DFT results

Q: What does DFT-HSE06 give for Ag2BiAlS4 (Pmn21)?
A: The calculated widest gap near the Fermi level is 2.022 eV and the calculated gap between filled and empty levels is 2.022 eV.

Task: estimate the DFT-r2SCAN result for a (100)-oriented orthorhombic MgSb2Sr2 surface (Cmc2_1) (4.7 Å thin film).
Answer: ionization potential 3.8 eV

Task: estimate the PET-OMat-S (machine-learned potential) result for Ge substituting for Cu in Cu2CdSiS4 (Pmn21) (1 in 8).
Answer: substitution energy 1.9 eV

Task: estimate the r²SCAN+SOC result for W_Ge in tetragonal Ge2Hf3 (P4/mbm) (substitution level 1/12) (remark: doubtful: it includes the strain energy of another functional's geometry).
Answer: substitution energy 3.3 eV

Task: estimate the DFT-PBEsol result for neutral v_Ti (site 2 of 3) in monoclinic C2Hf2N5Ti5 (C2/m) (42-atom simulation cell, with respect to the elemental phases) (remark: doubtful).
Answer: defect formation energy 4.4 eV

Task: estimate the mTASK result for Hf_La (site 1 of 2) in hexagonal La4MnOSe6 (P6_3mc) (substitution level 1/8).
Answer: net spin moment of the cell 9 μB and largest spin moment on one atom 4.557 μB

Task: estimate the SevenNet-0 (machine-learned potential) result for Se_N in rhombohedral NTiZr3 (R-3m) (substitution level 1/7).
Answer: substitution energy 3.5 eV

Task: estimate the vdW-DF-C09 result for a (11-20)-oriented trigonal AuIn2NiPd surface (P3m1) (6.5 Å thin film) (remark: doubtful: it includes the strain energy of another functional's geometry).
Answer: surface energy 1.4 J/m²

Task: estimate the DFT-PBEsol result for the (100) surface of U2Co2Sn (P4/mbm) (10.8 Å film).
Answer: mean distance to the nearest neighbour 2.546 Å, distance between the film's outermost nuclei 9.226 Å and shortest distance between two atoms 2.456 Å

Task: estimate the DFT-r2SCAN result for a (100)-oriented tetragonal Cl5Cs2NbSe surface (I4mm) (7.3 Å thin film).
Answer: electron affinity 4.4 eV

Task: estimate the TASK result for a (100) film of Fe3Ir (about 8 Å thick ({0001} on the underlying hexagonal axes), with Ru for the outermost Fe) (remark: doubtful).
Answer: work function 4.7 eV

Q: What does DFT-PBEsol give for neutral Ga_Pd (site 1 of 5) in tetragonal GaPd12Sb3 (P4/mmm) (cell size N_atoms = 32)?
A: The density of states within about 0.4 eV of the Fermi level is 0.559 states/eV per atom.